First-principles data

A neutral Sr vacancy in Sr2LuWO6 [C2/m] (30-atom cell) was studied in HSE06, where its electronic DOS in a window of about ±0.4 eV centered on the Fermi energy equals 0.219 states/eV per atom.

Within LDA, tellurium-site iodine (I_{Te}) (site 3 of 3) in Sc5GeTe5 [P-1, no. 2] (1 of 15 replaced) (remark: doubtful: it includes the strain energy of another functional's geometry) is found to have a ΔE_sub of -0.05 eV.

The (010) surface plane of strontium calcium phosphide Sr2CaP4 [Fdd2, no. 43] (8.6 Å thin film) was studied in LDA, where its E_vac − E_CBM equals 2.44 eV.

A (110)-oriented slab of MgY2Au intermetallic (about 8 Å thick, with palladium in place of the outermost gold) was studied in v2-sregTM (remark: doubtful), where its electronic DOS in a window of about ±0.2 eV centered on the Fermi energy equals 1.072 states/eV per atom.

Within HSE06, the bismuth aluminum oxide BiAlO3 [Pnma, no. 62] is found to have a calculated bandgap energy of 3.50 eV.

Within LDA, ordered W0.5Mo0.5S2 [Pc, no. 7] (remark: doubtful) is found to have a CBM effective mass of 0.62 m_e.

Within PBEsol, nitrogen-site sulfur (S_{N}) in Y6In2NO [Fm-3m, no. 225] (25% S substitution) is found to have an electronic DOS in a window of about ±0.4 eV centered on the Fermi energy of 0.479 states/eV per atom.

the yttrium nickel telluride Y5Ni2Te [Fmmm, no. 69] was studied in LDA, where its electronic DOS in a window of about ±0.4 eV centered on the Fermi energy equals 1.037 states/eV per atom.

The (11-20) surface of MgCdSe2 [R-3m] (7.9 Å film) was studied in PBEsol, where its E_vac − E_VBM equals 5.07 eV.

Within SevenNet-l3i5 (machine-learned potential), the zirconium gallium carbide Zr3GaC [Cmcm, no. 63] is found to have an enthalpy of formation of -0.71 eV atom⁻¹.

the hafnium gold gallium nitride Hf4AuGaN2 [P-6m2, no. 187] was studied in HISS, where its electronic DOS in a window of about ±0.4 eV centered on the Fermi energy equals 0.244 states/eV per atom.

Within r²SCAN+D3(BJ), a two-dimensional crystal of titanium tin platinum selenide TiSn2Pt2Se10 [C2/m, no. 12] (layer number N = 1) is found to have an enthalpy of formation of -0.51 eV atom⁻¹.